DFT results

crystal  symmetry  system  functional  remark  result  lab value
MgRh2Ni(100) slab  I-4m2, tetragonal  7.5 Å thin film  HSE06 hybrid DFT  -  average DOS within approximately ±0.2 eV of the Fermi level 0.608 states/eV per atom  -
MgZnGa2Al2O8  Imm2  neutral Mg-on-Ga antisite, 28-atom cell, from the pure elements  HSE06 hybrid DFT  doubtful: it includes the strain energy of another functional's geometry  formation energy E_f 1.38 eV  -
B2 RhAl  Pm-3m  Sb substituting for Al, 1 in 16  r²SCAN+rVV10  -  substitution energy 3.27 eV  -
zinc-blende HgSe  F-43m  Ge substituting for Hg, 1 in 16  r2SCAN meta-GGA  -  calculated maximum gap around the Fermi energy 0.357 eV; calculated energy gap between occupied and unoccupied states 0.357 eV  undoped HgSe (F-43m): band gap 0.0 eV (zero-gap material)